Q: What does r²SCAN on r²SCAN+rVV10 geometries give for a surface O atom (bonded to Si, and to Hf of the adsorbate; 0.4 Å below the adsorbate-free surface's top heavy atom) beside the adsorbed product of the step O-Hf(NEtMe)3* + O3 → O-Hf(NEtMe)2(NMeCHMe-OOOH)* (earlier: Hf(NEtMe)4 binds at O-H and loses NEtMe as HNEtMe) on α-cristobalite SiO2(101) slab with single (Q3) silanols at a coverage of 4.9 nm⁻² (θ = 0.61 nm⁻²) (remark: the product may have lower forms)?
A: The Bader atomic charge q(O) in the electronic ground state is -1.49 e and the Bader charge on core-ionised O, counting the hole's positive charge is -0.85 e.

Q: What does r²SCAN on r²SCAN+rVV10 geometries give for a surface O atom (bonded to Hf, and to Mo of the adsorbate; accepting an H bond from O; level with the adsorbate-free surface's top heavy atom) beside reacted MoOCl4 (split into Cl3MoO (on O) and Cl (on Hf)) on HfO2 (amorphous, 6.7 surface OH per nm²) (θ = 0.84 nm⁻²) (remark: one small patch, and a learned potential made the glass; other products may be lower)?
A: The Bader atomic charge q(O) in the electronic ground state is -1.08 e and the Bader charge on core-ionised O, counting the hole's positive charge is -0.72 e.

Q: What does r2SCAN give for Au on Al's site in alpha-Al2O3 (R-3c) (charge -2)?
A: The average Bader charge of 3 O atoms 2.1 Å from the defect center is -1.54 e, the average Bader charge of 3 O atoms 2.7 Å from the defect center is -1.64 e, the average Bader charge of 3 O atoms 2.9 Å from the defect center is -1.68 e, the average Bader charge of 3 Al atoms 2.9 Å from the defect center is 2.51 e, the average Bader charge of 3 Al atoms 3.0 Å from the defect center is 2.51 e and the Bader charge of one Al atom 3.2 Å from the defect center is 2.52 e.

Task: estimate the r²SCAN on r²SCAN+rVV10 geometries result for a surface O atom (bonded to 2 Zr, and to Hf of the adsorbate; 0.1 Å above the adsorbate-free surface's top heavy atom) beside intact adsorbed Hf(NMe2)4 on clean (-111) face of ZrO2 in the monoclinic phase (θ = 0.75 nm⁻²).
Answer: Bader atomic charge q(O) in the electronic ground state -1.31 e and Bader charge on core-ionised O, counting the hole's positive charge -0.81 e